When a Ru<sub>Si</sub> center in 3C-silicon carbide [No. 216] (neutral) is calculated with HSE06 hybrid DFT (remark: from a small supercell, whose images affect the defect strongly), the d_Ru–C (4 nearest C) is 1.98 Å and the harmonic ruthenium–carbon stretch constant for the 4 closest carbon atoms is 11.2 eV/Å².
We ran DFT (PBEsol) on a Ru<sub>C</sub> center in carbon (C) [No. 227] (neutral) (remark: from a small supercell, whose images affect the defect strongly) and found that its d_Ru–C (4 nearest C) is 1.81 Å and its harmonic ruthenium–carbon stretch constant for the 4 closest carbon atoms is 31.0 eV/Å².